At the r²SCAN level, NdCuAl (P-62m, hexagonal) shows an average volume per atom of 20.4 Å³ per atom.
At the HSE level, Cs3Cu5O4 (C2/m) shows a calculated direct band gap of 2.49 eV.
According to r²SCAN, Zn3WN4 (Pmn21, orthorhombic) has a net spin moment of 0.00 μB per atom.
At the r²SCAN level, Ba2MgB6O12 (R-3, rhombohedral) shows a net spin moment of 0.00 μB per atom.